formula; symmetry; case; method; remark; result
BaCd2O3; P-3m1; -; PBEsol; doubtful; hole effective mass (harmonic mean over directions) 1.030 m_e
CuGa3P2S2; P-4m2; -; PBEsol; -; "hole effective mass (harmonic mean over directions) 0.317 m_e; polycrystalline shear modulus in the Voigt-Reuss-Hill approximation 43.86 GPa; E_Hill 112.5 GPa; C11 157.4 GPa; C12 36.03 GPa"
Mg₇CdS₅Se₃; P3m1; -; N12; -; hole effective mass (harmonic mean over directions) 0.775 m_e
barium strontium arsenide (Ba₂SrAs₂); P3̄m1; -; PBEsol+D3(BJ); -; hole effective mass (harmonic mean over directions) 0.258 m_e
RuBiSe; P21/c; -; r2SCAN; -; "hole effective mass (harmonic mean over directions) 0.587 m_e; polycrystalline shear modulus in the Voigt-Reuss-Hill approximation 74.26 GPa; E_Hill 184.1 GPa; Hill-averaged Poisson ratio 0.239; polycrystalline P-wave velocity 4.624 km s⁻¹"
BiInSb2S6; R3m; -; LDA; doubtful: the gap is so narrow that the bands may be inverted; hole effective mass (harmonic mean over directions) 0.407 m_e
Mg₂Si₂P₃As; C2; -; PBEsol; -; "hole effective mass (harmonic mean over directions) 0.311 m_e; polycrystalline shear modulus in the Voigt-Reuss-Hill approximation 30.55 GPa; E_Hill 80.30 GPa; Hill-averaged Poisson ratio 0.315; polycrystalline P-wave velocity 6.523 km s⁻¹"
barium lead sulfide (BaPb₂S₃); Immm; -; PBEsol; doubtful; hole effective mass (harmonic mean over directions) 0.312 m_e
barium silver arsenide (Ba₂AgAs); R3̄m; -; vdW-DF3-opt1; -; hole effective mass (harmonic mean over directions) 1.369 m_e
scandium gold sulfide (ScAuS₂); P3m1; -; AM05; doubtful; hole effective mass (harmonic mean over directions) 0.464 m_e
CsBrI₂; R3̄m; -; LDA; doubtful; hole effective mass (harmonic mean over directions) 1.650 m_e
calcium manganese oxide (Ca₂MnO₃); P3̄m1; -; r²SCAN+rVV10; doubtful; hole effective mass (harmonic mean over directions) 1.543 m_e
sodium mercury gallium sulfide (NaHg₂GaS₄); I4̄2m; -; BLYP; -; hole effective mass (harmonic mean over directions) 0.359 m_e
Zn3Hg3Se2S4; Cm; -; PBEsol; -; "hole effective mass (harmonic mean over directions) 0.124 m_e; polycrystalline shear modulus in the Voigt-Reuss-Hill approximation 21.95 GPa; E_Hill 59.06 GPa; Hill-averaged Poisson ratio 0.346; polycrystalline P-wave velocity 3.791 km s⁻¹"
Sn₃SeS₅; R3; -; r²SCAN+D3(BJ); -; hole effective mass (harmonic mean over directions) 1.049 m_e
Bi4O4TeSe; Cmmm; -; r2SCAN; -; "hole effective mass (harmonic mean over directions) 0.431 m_e; mixing enthalpy with respect to I4/mmm Bi₂O₂Se and I4/mmm Bi₂O₂Te 7.941 meV per atom"
magnesium lead selenide (MgPb₂Se₃); P3̄m1; biaxial ε_∥ = +1.2%, (0001) plane; LDA; -; "hole effective mass (harmonic mean over directions) 0.146 m_e; strain energy per atom 2.042 meV per atom; average in-plane stress (tensile positive) 1.081 GPa"
Al₂In₄PAs₅; P3m1; -; TASK; -; hole effective mass (harmonic mean over directions) 0.234 m_e
gallium aluminum phosphide (Ga₂Al₅P₇); R3m; -; PBEsol; -; "hole effective mass (harmonic mean over directions) 0.344 m_e; polycrystalline shear modulus in the Voigt-Reuss-Hill approximation 47.60 GPa; E_Hill 120.6 GPa; C11 158.9 GPa; C12 54.89 GPa"
lutetium gallium niobium oxide (LuGaNb₂O₈); Cm; -; EV93; doubtful; hole effective mass (harmonic mean over directions) 2.691 m_e
Cd4In6O12Te; I-43m; -; PBEsol; doubtful; hole effective mass (harmonic mean over directions) 0.446 m_e
Ir2SbAsSe2; P21; -; N12; -; "hole effective mass (harmonic mean over directions) 0.402 m_e; maximum zone-centre phonon frequency ω_max of the modelled cell 254.8 cm-1; mixing enthalpy with respect to P213 IrSbSe and P213 IrAsSe 27.32 meV per atom"
magnesium cadmium mercury selenide (MgCdHgSe₃); P3m1; -; GLLB-SC; -; hole effective mass (harmonic mean over directions) 0.212 m_e
AlInBP₃; Pmn2₁; -; LDA; -; hole effective mass (harmonic mean over directions) 0.293 m_e
cesium potassium iridium hydride (Cs₂KIrH₆); Fm3̄m; -; r²SCAN+SOC; -; hole effective mass (harmonic mean over directions) 8.393 m_e
silver copper aluminum selenide (AgCuAl₂Se₄); I4̄2m; -; PBEsol; -; "hole effective mass (harmonic mean over directions) 0.249 m_e; polycrystalline shear modulus in the Voigt-Reuss-Hill approximation 22.34 GPa; E_Hill 60.43 GPa; C11 87.02 GPa; C12 60.71 GPa"
Li₃H₃I₂ClBr₃; Cm; -; PBEsol; doubtful; hole effective mass (harmonic mean over directions) 2.542 m_e
KH3N3C3O3Cl; R3m; -; PBEsol; doubtful: it relaxed to a cell whose proportions differ from the given one's by over 8%; "hole effective mass (harmonic mean over directions) 5.774 m_e; C11 15.17 GPa; C12 11.88 GPa; C13 3.20 GPa; C33 3.45 GPa"
Zn₃BeS₂Se₂; R3m; -; PBEsol; -; "hole effective mass (harmonic mean over directions) 0.362 m_e; polycrystalline shear modulus in the Voigt-Reuss-Hill approximation 35.60 GPa; E_Hill 92.16 GPa; C11 128.0 GPa; C12 49.69 GPa"
In₄P₃As; P3m1; -; PBEsol; doubtful: the gap is so narrow that the bands may be inverted; hole effective mass (harmonic mean over directions) 0.081 m_e
Sc₄Se₄TeS; C2/m; -; PBEsol; -; "hole effective mass (harmonic mean over directions) 0.279 m_e; polycrystalline shear modulus in the Voigt-Reuss-Hill approximation 32.54 GPa; E_Hill 79.97 GPa; maximum zone-centre phonon frequency ω_max of the modelled cell 302.9 cm-1; mixing enthalpy with respect to Immm Sc₂Se₂Te and Immm Sc₂Se₂S 25.57 meV per atom; Hill-averaged Poisson ratio 0.229"
ScAlO3; R-3; -; LDA; doubtful; hole effective mass (harmonic mean over directions) 1.917 m_e